Simulation summary

We ran SOGGA on a neutral O interstitial defect (Oᵢ) in hexagonal MnAu₂Al in #194 (pure-element reservoirs, 32-atom supercell) (remark: doubtful: it includes the strain energy of another functional's geometry) and found that its E_f is -2.63 eV. We ran HSE on a neutral Cu-on-Mg antisite in Mg3Y3AuAgCu in P3 (27-atom cell, from the pure elements) (remark: doubtful: it includes the strain energy of another functional's geometry) and found that its E_f is 0.35 eV. When a neutral Fe antisite on the Mo site (FeMo) in trigonal CsFeMo₂O₈ in #147 (pure-element reservoirs, 36-atom supercell) is calculated with r²SCAN (remark: not the ground state; doubtful), the E_f is 5.47 eV. We ran GGA-PBEsol on a neutral Nb-on-Ni antisite in Nb6RhNi in Pm-3 (32-atom cell, from the pure elements) and found that its E_f is 0.49 eV. When a neutral As vacancy (VAs) (site 1 of 7) in monoclinic Ga₄Al₄As₇Sb in #8 (pure-element reservoirs, 32-atom supercell) is calculated with DFT-LDA (remark: doubtful: it includes the strain energy of another functional's geometry), the E_f is 3.16 eV. We ran r2SCAN+D3(BJ)-ATM on a neutral In antisite on the Al site (InAl) (site 4 of 4) in rhombohedral InAl₄P₄Sb in #160 (pure-element reservoirs, 40-atom supercell) and found that its E_f is 0.60 eV. When a neutral Cd vacancy (VCd) (site 4 of 4) in trigonal Cd₄Zn₄SSe₇ in #156 (pure-element reservoirs, 48-atom supercell) is calculated with r2SCAN+D3(BJ)-ATM, the E_f is 3.27 eV. We ran r2SCAN+D3(BJ) on a neutral Cu antisite on the In site (CuIn) in monoclinic ScCu₉In₂ in #12 (pure-element reservoirs, 36-atom supercell) and found that its E_f is 0.70 eV. When a neutral Rh antisite on the Co site (RhCo) in tetragonal Rh₂CoAl₃ in #123 (pure-element reservoirs, 24-atom supercell) is calculated with GGA-PBEsol, the E_f is -0.86 eV. When a neutral Al antisite on the P site (AlP) (site 2 of 2) in monoclinic GaAl₅N₄P₂ in #8 (pure-element reservoirs, 24-atom supercell) is calculated with DFT-LDA (remark: doubtful: it includes the strain energy of another functional's geometry), the E_f is 3.73 eV. When a neutral H interstitial in CsGaP in Immm (30-atom cell, from the pure elements) is calculated with r²SCAN, the E_f is -0.06 eV. When a neutral Co vacancy in CrCo4 in C2/m (30-atom cell, Co-rich) is calculated with MACE-MPA-0 (machine-learned potential), the E_f is 1.92 eV. When a neutral Na antisite on the Sn site (NaSn) (3-fold site) in rhombohedral KNaSn₂Cl₆ in #146 (pure-element reservoirs, 30-atom supercell) is calculated with PET-OMat-S+D3(BJ) (machine-learned potential), the E_f is -1.24 eV. We ran HSE on a neutral Sr antisite on the Mg site (SrMg) in rhombohedral Sr₃MgAl₈ in #160 (pure-element reservoirs, 48-atom supercell) (remark: doubtful: it includes the strain energy of another functional's geometry) and found that its E_f is -1.01 eV. We ran PET-OMat-S (machine-learned potential) on a neutral Ga vacancy (VGa) (site 1 of 6) in monoclinic Ga₆P₃As₂Sb in #8 (pure-element reservoirs, 36-atom supercell) and found that its E_f is 3.21 eV. We ran PET-OMAD-S (machine-learned potential) on a neutral Mg antisite on the La site (MgLa) (site 3 of 3) in monoclinic SrMg₆La₅ in #12 (pure-element reservoirs, 24-atom supercell) and found that its E_f is 0.43 eV. We ran r²SCAN on a neutral Na vacancy (VNa) in monoclinic Na₂GeO₃ in #8 (pure-element reservoirs, 36-atom supercell) and found that its E_f is 5.03 eV. When a neutral Al antisite on the Pt site (AlPt) in hexagonal Ti₂PtAl₃ in #194 (pure-element reservoirs, 36-atom supercell) is calculated with BEEF-vdW (remark: doubtful: it includes the strain energy of another functional's geometry), the E_f is 1.78 eV. We ran MS0 on a neutral Co antisite on the Al site (CoAl) (next to 6 Al, 3 Co and 3 Cu) in trigonal IrCoCu₂Al₆ in #156 (pure-element reservoirs, 40-atom supercell) (remark: doubtful: it includes the strain energy of another functional's geometry) and found that its E_f is 1.00 eV. We ran GGA-PBEsol on a neutral Sn antisite on the Cd site (SnCd) in ilmenite CdSnO₃ in #148 (pure-element reservoirs, 40-atom supercell) and found that its E_f is 0.27 eV. When a neutral Y vacancy (VY) in hexagonal Y₂CSe in #194 (pure-element reservoirs, 32-atom supercell) is calculated with r²SCAN, the E_f is 7.25 eV. We ran PET-OMAD-S (machine-learned potential) on a neutral Hf vacancy (VHf) (next to 2 Hf, 2 In and 10 Zn) in orthorhombic Hf₂Zn₃In in #69 (pure-element reservoirs, 36-atom supercell) and found that its E_f is 1.93 eV. When a neutral C interstitial defect (Cᵢ) in tetragonal TaV₂W₃ in #123 (pure-element reservoirs, 24-atom supercell) is calculated with r²SCAN, the E_f is -0.47 eV. When a neutral Sc vacancy (VSc) in B2 ScPd (32-atom supercell, Sc-rich conditions) is calculated with HSE (remark: doubtful: it includes the strain energy of another functional's geometry), the E_f is 2.40 eV.